First-principles data

compound; space group; system; functional; remark; surface energy [J/m2]
Ni5PdPt4 (101); P4/mmm; 10.6 Å film; DFT (PBEsol); doubtful: the cells may differ in a second way, such as a distortion that only some of them made, so their differences needn't come from the stated change; 2.3
InPd2Zr3 (110); P4/mmm; 4.4 Å film; r2SCAN+rVV10; -; 1.7
Ag2TlAsS4; I222; (001) surface, 12.1 Å film; hybrid DFT (HSE06); doubtful; 0.1
Rh6Ti2B (111); Fm-3m; 9.0 Å film; PET-OMat-S (machine-learned potential); -; 2.1